{"compound": "O6Si2Zr", "space_group": "#8", "system": "on the lattice of ZrTi2O6", "method": "DFT (PBEsol)", "remark": "without LO-TO splitting", "top zone-centre optical mode [cm^-1]": 739}